DFT results

B2GP-PLYP-D3(BJ)//ωB97X-D3(BJ) gives the gas-phase dissociative electron attachment e⁻ + CH3CHFCH3 → iPr + F⁻ (parent molecule: 2-fluoropropane) (remark: not checked against measurements) a thermochemical threshold energy at 0 K of 1.46 eV. DD-RSH-CAM gives Pt_Ti in anatase TiO₂ (I4₁/amd, tetragonal) a distance from the Pt atom to its nearest neighbour, O (charge +4) of 1.91 Å, a displacement of the Pt atom from the lattice site (charge +4) of 0.06 Å, a distance from the Pt atom to its nearest neighbour, O (charge +3) of 1.90 Å, a displacement of the Pt atom from the lattice site (charge +3) of 0.05 Å, a distance from the Pt atom to its nearest neighbour, O (charge +2) of 1.91 Å and a displacement of the Pt atom from the lattice site (charge +2) of 0.07 Å. DFT-r2SCAN gives GaAs (F-43m) with Si on 6.25% of the As sites (1.4×10²¹ cm⁻³) (periodic array of neutral dopants, at the undoped r2SCAN lattice, no spin-orbit coupling) (remark: not checked against measurements) a Fermi level below the valence band edge (undoped host with as many holes in rigid bands) of 0.348 eV and a density of states at the Fermi level (undoped host with as many holes in rigid bands) of 6.4e+21 per eV per cm³. DFT-HSE06 gives the (Si_Ga–V_In) defect complex in CuAu-I ordered InGaAs₂ (ordered alloy, ground-state structure in each charge state) (remark: not checked against measurements) a relaxation volume (charge 0) of -27.3 Å³, a slope of the formation energy with tensile biaxial strain in the (001) plane (charge 0) of 211 meV/%, a slope of the formation energy with tensile strain under uniaxial stress along [100] of the tetragonal cell (charge 0, minimum over orientations) of 88 meV/% and a slope of the formation energy with tensile strain under uniaxial stress along [100] of the tetragonal cell (charge 0, maximum over orientations) of 118 meV/%. rev-vdW-DF2 gives the reaction CHC* → CH* + C* on Ru(0001) precovered with 3.9 CO per nm² (1.02 nm² cell) (remark: this method missed its lab check on clean surfaces' barriers) an activation barrier from the adsorbed reactant of 1.10 eV, a reverse activation barrier from the separately adsorbed products of 1.22 eV and an energy of the transition state less that on the clean surface, both relative to the gas of 0.12 eV. DFT-HSE06 gives Cl_C in 4H-SiC (lattice site of multiplicity 2 and Wyckoff letter b, bonded to 4 Si, bond lengths averaging 1.88 Å) (remark: the host's gap may be too narrow) a transition level above valence band (+3/+2) of 1.81 eV, a transition level below conduction band (+3/+2) of 1.33 eV, a transition level above valence band (0/-1) of 2.79 eV and a transition level below conduction band (0/-1) of 0.35 eV. HSE06 + Boltzmann transport with a constant mean free path gives BiPtSe (P2₁3, cubic) (geometry optimized at the r²SCAN level) (remark: the same calculation in r2SCAN missed its lab check; the mean Hall coefficient's sign depends on the scattering that is assumed) an ordinary weak-field Hall coefficient at 295 K (negative if electron-like) of 2.95 ×10⁻¹⁰ m³/C. DFT-HSE06 gives the (Fᵢ–Hᵢ) defect complex in alpha-quartz SiO₂ (lowest formation energy configuration for each q) (remark: the supercell may bias an open shell's anisotropy; not checked against measurements) a change in formation energy at a hydrostatic volume change of -1.5% (charge +1, Fermi level at the valence band top) of 28 meV, a change in formation energy at -2% biaxial strain in the (001) plane (charge +1, Fermi level at the valence band top) of -22 meV and a change in formation energy at -1% strain under uniaxial stress along [100] in the most favourable orientation (charge +1, Fermi level at the valence band top) of -17 meV. DD-r²SCAN gives the (As_Si–As_Si) defect complex in diamond cubic Si (Fd-3m, cubic) (lowest formation energy configuration for each q) a relaxation volume (charge 0) of 5.6 Å³, a slope of the formation energy with tensile biaxial strain in the (001) plane (charge 0) of -44 meV/%, a slope of the formation energy with tensile strain under uniaxial stress along [110] (charge 0, minimum over orientations) of -54 meV/% and a slope of the formation energy with tensile strain under uniaxial stress along [110] (charge 0, maximum over orientations) of 12 meV/%. LC-ωPBE-D3(BJ)/SMD//B3LYP-D4 predicts that Si-N hydrolysis in Si(OSiH₃)₂(OH)-NHSiH₃ (SiON cluster model, aqueous, H₃PO₄-assisted) (associative attack at 1 molar etchant, with 3 more water molecules included explicitly) (remark: this method missed its lab check; ωB97M-V's Si-N barriers are far below those from measured etch rates) has a Gibbs energy barrier at 25 °C (largest rise from the reactants or any minimum reached first) of 56.4 kJ/mol and a log10 of the Eyring rate per bond in s⁻¹ (25 °C, 1 mol/L of etchant) of 2.9. optB88-vdW//rev-vdW-DF2 gives the reaction Cu(hfac)(vtms)* → Cu(vtms)* + hfac* on Al-terminated θ-CuAl2(001) precovered with 5.5 CH3 per nm² (1.83 nm² cell, hfac: hexafluoroacetylacetonate, vtms: vinyltrimethylsilane, SiC5H12) (remark: the same calculation in rev-vdW-DF2 missed its lab check on clean surfaces' barriers; the surface itself rearranges; the layer rearranges into a higher form than its reference, and a lower one may exist) an energy of the transition state relative to the gas-phase reactant of -2.33 eV and an energy of the transition state less that on the clean surface, both relative to the gas of 1.27 eV. RPBE//rev-vdW-DF2 gives the reaction Ni(acac)2* → Ni(acac)* + acac* on Al/Ni-terminated NiAl(110) precovered with 1.8 acac per nm² (1.64 nm² cell, acac: acetylacetonate) (remark: DFT didn't follow the whole path) an energy of the transition state relative to the gas-phase reactant of 1.79 eV.